First-principles data

Calculations on NbCaB4 (0001) (space group No. 191) with r2SCAN yield a surface energy of 1.69 J/m². With LDA, we obtain for Sn2Pd8As (112) (space group No. 123) a surface energy of 1.56 J/m². With r2SCAN, we obtain for Ti2Ge (110) (space group No. 62) a surface energy of 1.92 J/m². With r2SCAN, we obtain for the (01-12) surface of HfMoC2 (space group R3m) a surface energy of 2.75 J/m². With r2SCAN, we obtain for Pt4YCa3 (104) (space group No. 139) a surface energy of 1.03 J/m². Calculations on the (-111) surface of Ag2PbP2O7 (space group P-1) with r2SCAN yield a surface energy of 0.36 J/m². Calculations on Ga2Cu2SeS3 (001) (space group No. 5) with r2SCAN yield a surface energy of 0.54 J/m². With r2SCAN, we obtain for ZrThC2 (10-14) (space group No. 166) a surface energy of 1.10 J/m². Calculations on the (100) surface of Bi5S8 (space group F-43m) with r²SCAN+rVV10 yield a surface energy of 0.25 J/m². Calculations on Sn3Pd7Mn2 (0001) (space group No. 164) with r2SCAN yield a surface energy of 1.26 J/m². With r2SCAN, we obtain for Ni4Fe5 (110) (space group No. 139) a surface energy of 2.43 J/m². With r²SCAN+rVV10, we obtain for Hg2AgBS4 (110) (space group No. 82) a surface energy of 0.58 J/m². With r2SCAN, we obtain for Ga3CuAs2Te2 (001) (space group No. 115) (remark: may be polar) a surface energy of 0.98 J/m². With r2SCAN, we obtain for AlAu3Cu4 (110) (space group No. 123) a surface energy of 1.29 J/m². With r²SCAN+rVV10, we obtain for OsSn2Pt3Te6 (0001) (space group No. 164) a surface energy of 0.37 J/m². With r²SCAN+rVV10, we obtain for DyNd6Se8 (100) (space group No. 225) a surface energy of 0.70 J/m².